First-principles data

2H-AlN, (Zr_Al–S_N) defect complex, charge-state-specific ground-state geometry
functional: DD-r²SCAN
remark: not checked against measurements
lowest principal value of the elastic dipole (positive if it expands the crystal) (charge 0): 27.4 eV
middle principal value of the elastic dipole (positive if it expands the crystal) (charge 0): 32.7 eV
highest principal value of the elastic dipole (positive if it expands the crystal) (charge 0): 32.7 eV